Calculated properties

Calculations on monoclinic LiBaNiGe(001) surface in No. 11 (no spin) with GGA-PBE yield an E_vac − EF of 1.92 eV.

With r2SCAN+rVV10, we obtain for α-ThSi2(103) surface an E_vac − EF of 4.02 eV.

Calculations on cubic Hf2RePd(211) surface in No. 225 with r2SCAN+rVV10 yield an E_vac − EF of 3.87 eV.

Calculations on orthorhombic AcInSi(001) surface in No. 74 with r²SCAN yield an E_vac − EF of 4.38 eV.

With r2SCAN+rVV10, we obtain for the (01-11) surface of HfCu2As2 in P-3m1 an E_vac − EF of 4.36 eV.

With GGA-PBE, we obtain for the (001) surface of ThNi2 in P4/nmm (no spin) an E_vac − EF of 3.02 eV.

With GGA-PBE, we obtain for hexagonal AcNi2(11-20) surface in No. 191 (no spin) an E_vac − EF of 3.25 eV.

Calculations on hexagonal HfTi2(11-21) surface in No. 191 with r²SCAN yield an E_vac − EF of 3.45 eV.